Calculated properties

Formula  Space group  Functional  Energy of mixing from HgTlCl and CdTlCl in the P4/nmm structure [meV/atom]
CdHgTl2Cl2  P-4m2, #115  HSE12  -4.038